First-principles data

Formula	Case	Method	Remark	C-H bond length in the transition state (breaking bond) [angstrom]	abs(ν_imag) at the TS, rigid slab [cm⁻¹]	net QTAIM charge on the adsorbate in the transition state [e]	Change in forward activation energy on including zero-point energy [eV]
reaction Ni(Me-amd)* → Ni(CH3NC(CH3)NCH2)* + H* on Ni/Si-terminated NiSi(010) (axes b < a < c)	Me-amd: N,N'-dimethylacetamidinate	rev-vdW-DF2	-	1.67	708	-1.11	-0.17
reaction Ru(C6H6)(chd)* → Ru(cyclo[CCHCHCHCHCH])(chd)* + H* on Ru(10-15) precovered with 5.9 O per nm²	1.69 nm² cell, chd: 1,3-cyclohexadiene	rev-vdW-DF2	the layer rearranges into a higher form than its reference, and a lower one may exist; the search may have missed a lower arrangement of the layer	1.68	703	-0.19	-0.14
dissociation of adsorbed CH2C into adsorbed CHC and H on N-precovered Ir(111) (3.9 N atoms per nm²)	1.03 nm² cell	rev-vdW-DF2	-	1.64	982	-0.35	-0.20
the reaction Rh(MeCp)(chd)* → Rh(cyclo[CH2CHCHCHCHCH])(MeCp)* + H* on Rh(211) precovered with 7.9 NH per nm²	1.78 nm² cell, chd: 1,3-cyclohexadiene	rev-vdW-DF2	the barrier may be too low, as DFT didn't follow the whole path	1.67	828	-0.42	-0.27
the reaction CH3NCHCCH2* → CH2CCHNCH2* + H* on Al/Cu-terminated θ-CuAl2(101)	-	rev-vdW-DF2	-	1.82	682	-1.94	-0.18
the reaction Ta(CH3)3Cl2* → Ta(CH2)(CH3)2Cl2* + H* on Si-terminated TaSi2(10-12) precovered with 3.9 N(CH3)2 per nm²	1.53 nm² cell	rev-vdW-DF2	the surface itself rearranges; the layer rearranges into a higher form than its reference, and a lower one may exist; getting through the layer probably has a higher barrier	1.67	901	-1.56	-0.02
CH3OH* → CH2OH* + H* step on Al-terminated D0₂₃-ZrAl3(110)	-	rev-vdW-DF2	-	1.51	1291	-0.81	-0.18
the reaction HCHO* → HCO* + H* on Mo(110) precovered with 2.9 (CH3)3CN per nm²	1.75 nm² cell	rev-vdW-DF2	-	1.60	978	-1.20	-0.13
the reaction CH3* → CH2* + H* on Al-terminated NiAl(100)	-	rev-vdW-DF2	-	1.59	1322	-1.45	-0.17
the reaction CH3NC(CH3)NCH2* → CH3NC(CH3)NCH* + H* on Al/Ru-terminated RuAl(110)	-	rev-vdW-DF2	-	1.47	727	-0.93	-0.09
reaction C2H5* → C2H4* + H* on Al-terminated Al3Ta(110) precovered with 4.3 C2H5 per nm²	1.4 nm² cell	rev-vdW-DF2	-	1.59	760	-0.63	-0.16
the reaction Hf(MeCp)* → Hf(cyclo[C(CH2)CHCHCHCH])* + H* on Hf/N-terminated HfN(100)	-	rev-vdW-DF2	the barrier may be too low, as DFT didn't follow the whole path	1.44	950	0.13	-0.16
reaction MoH2Cp2* → MoH2(cyclo[CCHCHCHCH])(Cp)* + H* on Si-terminated tetragonal MoSi2(112) precovered with 6.1 Cl per nm²	1.65 nm² cell	rev-vdW-DF2	the surface itself rearranges; the layer rearranges into a higher form than its reference, and a lower one may exist; the search may have missed a lower arrangement of the layer; may include a further rebuilding of the surface	1.64	675	-0.62	-0.23
the reaction CNC(CH3)NC* → CNC(CH2)NC* + H* on Ni(111)	-	rev-vdW-DF2	-	1.83	422	-0.82	-0.21
reaction Sc(N(CH3)2)* → Sc(CH3NCH2)* + H* on Sc/Si-terminated ScSi(010) (axes c < a < b)	-	rev-vdW-DF2	the barrier may be too low, as DFT didn't follow the whole path	1.63	1050	-0.23	-0.17
decomposition of CH2N* to HCN* + H* over silicon-terminated Mo3Si(110) with preadsorbed nitrogen (11.8 atoms/nm²)	1.35 nm² cell	rev-vdW-DF2	the layer has a lower arrangement that the search missed; the surface itself rearranges; the layer rearranges into a lower form than its reference; may include a further rebuilding of the surface	1.95	208	-0.78	-0.16